First-principles data

crystal & space group & method & G-modulus [GPa] & Young's modulus of elasticity [GPa] & Poisson's ratio σ & mass density [g/cm³] & modulus of hydrostatic compression [GPa] & A$_{U}$ & observed \\
\hline
EuPtSn & Pnma & r2SCAN & 32.3 & 86.3 & 0.34 & 11 & 87.3 & 0.31 & - \\
Rb$_{2}$MnF$_{6}$ (rubidium hexafluoromanganate(IV)) & P6$_{3}$mc & r2SCAN+U & 12.5 & 32.3 & 0.29 & 3.89 & 25.5 & 0.02 & density 3.98 g/cm³ (hexagonal, K2MnF6 type, X-ray density) \\
MnSeO$_{4}$·5H$_{2}$O & P$\bar{1}$ & r2SCAN+U+rVV10 & 15.1 & 39.6 & 0.31 & 2.49 & 34.0 & 0.51 & - \\
Ca$_{2}$Mo$_{3}$O$_{8}$ & P$\bar{1}$ & r2SCAN+U & 48.5 & 129 & 0.33 & 4.72 & 123 & 0.57 & - \\
CsCl-type HoMg & - & r2SCAN & 23.6 & 60.3 & 0.28 & 5.84 & 45.1 & 3.7 & - \\
Nb2RuPd & P4/mmm & r2SCAN & 72.5 & 195 & 0.35 & 10.2 & 210 & 0.72 & - \\
CaMg2PtAl3Ge2 & Amm2 & r2SCAN & 53.5 & 132 & 0.24 & 5.13 & 83.5 & 0.15 & - \\
SrZnIn$_{3}$ & I4mm & r2SCAN & 28.5 & 71.2 & 0.25 & 6.38 & 46.6 & 0.07 & - \\
YCu$_{3}$Se$_{3}$ & R$\bar{3}$ & r2SCAN & 26.6 & 70.6 & 0.33 & 6.21 & 67.3 & 1.2 & YCu3Se3 (trigonal, Cu2Gd2/3Se2 type): density 6.14 g/cm³ (X-ray) \\
SrPt$_{4}$Au$_{8}$ & I4/mmm & r2SCAN & 33.0 & 91.9 & 0.39 & 16.8 & 140 & 2.1 & - \\
ZnAl$_{2}$SeS$_{3}$ & P1 & r2SCAN & 30.4 & 75.8 & 0.25 & 3.22 & 49.8 & 1.0 & - \\
MnFe$_{3}$Rh$_{12}$ & P4/mmm & r2SCAN & 115 & 298 & 0.29 & 11.2 & 236 & 0.89 & - \\